* C5H8NO3PTe [P21/c]: r2SCAN+D3(BJ) (remark: doubtful) hole mass (harmonic mean over directions) 5.051 m_e
* tetragonal WO3 [P4/ncc], under uniaxial strain of +1.5% in the [001] direction: DFT-LDA (remark: doubtful) hole mass (harmonic mean over directions) 1.780 m_e